Calculated properties

Crystal	Symmetry	Case	Method	Result
Ta3Mo2WN6	No. 143	-	PET-OMat-S (machine-learned potential)	ΔEf -0.80 eV/atom
Tl3Pb	P63/mmc	(0001) surface, 8.4 Å film	PET-OMAD-S (machine-learned potential)	E_surf 0.28 J/m²
RuIr2NiSi8	No. 65	Ga_Ir, 1 in 4	DFT-PBEsol	ΔE_sub 2.30 eV
InGaSeTe	No. 160	free-standing 2D crystal, 4 layers	PET-OMat-S+D3(BJ) (machine-learned potential)	energy of cleavage 0.31 J/m²